{"compound": "monoclinic CuRu4", "space_group": "C2/m", "method": "DFT-PBEsol", "near-Fermi-level density of states (DOS, window half-width ≈ 0.4 eV) [states/eV per atom]": 1.011}
{"compound": "FeCoNi2", "space_group": "P4/mmm", "method": "DFT-HSE06", "near-Fermi-level density of states (DOS, window half-width ≈ 0.4 eV) [states/eV per atom]": 0.332, "spin polarization near EF [%]": -40.71, "maximum local spin moment [μ_B]": 3.369}
{"compound": "rhombohedral Sc4RuCu2Ga", "space_group": "R-3m", "method": "DFT-PBEsol", "near-Fermi-level density of states (DOS, window half-width ≈ 0.4 eV) [states/eV per atom]": 0.601}
{"compound": "B1 ZrC", "method": "AM05", "near-Fermi-level density of states (DOS, window half-width ≈ 0.4 eV) [states/eV per atom]": 0.168}
{"compound": "IrRhGe2", "space_group": "Pmc21", "system": "1 + 1 superlattice", "method": "DFT-HSE06", "remark": "doubtful: it relaxed to a cell whose proportions differ from the given one's by over 8%", "near-Fermi-level density of states (DOS, window half-width ≈ 0.4 eV) [states/eV per atom]": 0.254}
{"compound": "monoclinic CoIr2PdSi2Ge2", "space_group": "Pm", "system": "1/1 superlattice", "method": "DFT-r2SCAN", "near-Fermi-level density of states (DOS, window half-width ≈ 0.4 eV) [states/eV per atom]": 0.301}
{"compound": "HfRh2AsP", "space_group": "P-3m1", "system": "2 + 2 superlattice", "method": "MVS", "near-Fermi-level density of states (DOS, window half-width ≈ 0.4 eV) [states/eV per atom]": 0.486}
{"compound": "trigonal ZrTaSTe3", "space_group": "P3m1", "method": "rev-vdW-DF2", "near-Fermi-level density of states (DOS, window half-width ≈ 0.4 eV) [states/eV per atom]": 0.469}
{"compound": "hexagonal ZrPt2Ga", "space_group": "P63/mmc", "method": "DFT (LDA)", "near-Fermi-level density of states (DOS, window half-width ≈ 0.4 eV) [states/eV per atom]": 0.429}
{"compound": "orthorhombic ordered Mo0.5W0.5CrNi", "space_group": "Imm2", "system": "1/1 superlattice", "method": "AM05", "near-Fermi-level density of states (DOS, window half-width ≈ 0.4 eV) [states/eV per atom]": 1.125}
{"compound": "Ba2Co3Rh3Pb4", "space_group": "P6/mmm", "system": "2 + 2 superlattice", "method": "DFT-HSE06", "near-Fermi-level density of states (DOS, window half-width ≈ 0.4 eV) [states/eV per atom]": 0.412, "spin polarization near EF [%]": -0.91, "maximum local spin moment [μ_B]": 2.099}
{"compound": "orthorhombic Zr4RuRh3", "space_group": "Amm2", "method": "DFT-PBEsol", "near-Fermi-level density of states (DOS, window half-width ≈ 0.4 eV) [states/eV per atom]": 0.520}
{"compound": "cubic Hf3Sn", "space_group": "Pm-3n", "method": "HSEsol", "near-Fermi-level density of states (DOS, window half-width ≈ 0.4 eV) [states/eV per atom]": 0.897}
{"compound": "Ta2Pd", "space_group": "P4/nmm", "method": "DFT (LDA)", "near-Fermi-level density of states (DOS, window half-width ≈ 0.4 eV) [states/eV per atom]": 0.805}
{"compound": "hexagonal HfNiGe", "space_group": "P-6m2", "method": "LAK", "near-Fermi-level density of states (DOS, window half-width ≈ 0.4 eV) [states/eV per atom]": 0.460}
{"compound": "orthorhombic FeRuP2", "space_group": "Imm2", "method": "DFT-PBEsol", "near-Fermi-level density of states (DOS, window half-width ≈ 0.4 eV) [states/eV per atom]": 0.591}
{"compound": "In2Se2TeS", "space_group": "C2/m", "system": "2 + 2 superlattice", "method": "DFT-PBEsol", "near-Fermi-level density of states (DOS, window half-width ≈ 0.4 eV) [states/eV per atom]": 0.147}
{"compound": "rhombohedral Ba2Cu3", "space_group": "R-3m", "method": "DFT-PBEsol", "near-Fermi-level density of states (DOS, window half-width ≈ 0.4 eV) [states/eV per atom]": 0.510}
{"compound": "3R-NbS2", "method": "rev-vdW-DF2", "near-Fermi-level density of states (DOS, window half-width ≈ 0.4 eV) [states/eV per atom]": 0.723, "Voigt–Reuss–Hill shear modulus [GPa]": 27.99, "E_VRH [GPa]": 71.57, "elastic stiffness coefficient c11 [GPa]": 178.2, "elastic stiffness coefficient c12 [GPa]": 65.26, "elastic stiffness coefficient c13 [GPa]": 11.98}
{"compound": "tetragonal Mg2TiVIr2Zn2", "space_group": "P-4m2", "system": "1/1 superlattice", "method": "SG4", "near-Fermi-level density of states (DOS, window half-width ≈ 0.4 eV) [states/eV per atom]": 0.603}
{"compound": "HfZrZnN", "space_group": "Amm2", "system": "1 + 1 superlattice", "method": "DFT (LDA)", "near-Fermi-level density of states (DOS, window half-width ≈ 0.4 eV) [states/eV per atom]": 0.436}
{"compound": "tetragonal BaPbTi2S6", "space_group": "P4/mmm", "system": "1/1 superlattice", "method": "SCAN", "near-Fermi-level density of states (DOS, window half-width ≈ 0.4 eV) [states/eV per atom]": 0.226}
{"compound": "tetragonal ordered Ta0.5Nb0.5Co4Cu", "space_group": "P-4m2", "system": "1/1 superlattice", "method": "DFT-PBEsol", "near-Fermi-level density of states (DOS, window half-width ≈ 0.4 eV) [states/eV per atom]": 1.268, "spin polarization near EF [%]": -41.67, "maximum local spin moment [μ_B]": 0.645}
{"compound": "CrIr3", "space_group": "Pm-3m", "method": "WC", "near-Fermi-level density of states (DOS, window half-width ≈ 0.4 eV) [states/eV per atom]": 0.753, "spin polarization near EF [%]": 35.43, "maximum local spin moment [μ_B]": 1.555}